Calculated properties

Crystal & Symmetry & System & Theory & Average volume per atom [Å³/atom] \\
\hline
Al2 N1 P1 & #160 & -1.5% biaxial strain in the (0001) plane & PBEsol & 15 \\
Cu1 La1 O4 Sr1 & #107 & -3% biaxial strain in the (001) plane & PET-MAD-S 1.6 (machine-learned potential) & 13 \\
Co3 Pd1 & #187 & - & PBEsol & 12 \\
Ag1 F2 Li1 & #123 & - & SevenNet-0 (machine-learned potential) & 14 \\
Hf1 O4 W1 & #4 & -1.5% biaxial strain in the (001) plane & PET-MAD-S 1.6 (machine-learned potential) & 11 \\
Mg1 Os2 Sc1 Y4 & #166 & - & PBE & 22 \\
Br4 Cd2 F2 Zn1 & #47 & - & PBEsol & 28 \\
Al1 Ga1 In3 Sb5 & #8 & - & PBE & 34 \\